DFT results

r²SCAN+rVV10 predicts that a slab model of the orthorhombic Pca21 Hf0.5Zr0.5O2 (001) surface (free-standing, 3 cation layers) (c as the polar axis, Hf and Zr alternating plane by plane, 1 by 2 supercell of area 53 Å² with 1 O²⁻ shifted to its positive face from its negative face) (remark: not checked against measurements; it may have no barrier to the lower form; only metastable) has a spacing between cation layers 1 and 2 (counted from the polarization's positive face) of 2.534 Å and a spacing between cation layers 2 and 3 (counted from the polarization's positive face) of 2.505 Å.
r²SCAN+rVV10 gives a freestanding (-101)-oriented monoclinic HfO2 (P21/c) thin film with a thickness of 8 cation layers (H2O adsorbed on both faces, 5 per 35 Å² on each) (remark: not checked against measurements) a spacing between cation layers 1 and 2 (counted from the surface, mean of both faces) of 1.877 Å, a spacing between cation layers 2 and 3 (counted from the surface, mean of both faces) of 2.017 Å, a spacing between cation layers 3 and 4 (counted from the surface, mean of both faces) of 1.974 Å and a spacing between cation layers 4 and 5 (counted from the surface, mean of both faces) of 1.963 Å.
r²SCAN+rVV10 predicts that a freestanding ZrO2 membrane with (010) faces and 6 cation layers, derived from the centrosymmetric Pbcn polymorph (orientation given for a 5.0 × 5.6 × 5.2 Å bulk cell, each surface carrying 1 adsorbed H2O per 26 Å²) (remark: not checked against measurements; the Pbcn crystal isn't quite a minimum; it may have no barrier to the lower form; only metastable) has a spacing between cation layers 1 and 2 (counted from the surface, mean of both faces) of 2.842 Å, a spacing between cation layers 2 and 3 (counted from the surface, mean of both faces) of 2.843 Å and a spacing between cation layers 3 and 4 (counted from the surface, mean of both faces) of 2.838 Å.
r²SCAN+rVV10 predicts that an unsupported w-GaN(0001) film (P6_3mc, 6 cation layers) (adsorption of NH2⁻ at the positive polar face and H⁺ at the opposite face, each at an areal density of 4 per 35 Å², 2×2 cell) (remark: not checked against measurements) has a spacing between cation layers 1 and 2 (counted from the polarization's positive face) of 2.603 Å, a spacing between cation layers 2 and 3 (counted from the polarization's positive face) of 2.607 Å, a spacing between cation layers 3 and 4 (counted from the polarization's positive face) of 2.607 Å, a spacing between cation layers 4 and 5 (counted from the polarization's positive face) of 2.608 Å and a spacing between cation layers 5 and 6 (counted from the polarization's positive face) of 2.614 Å.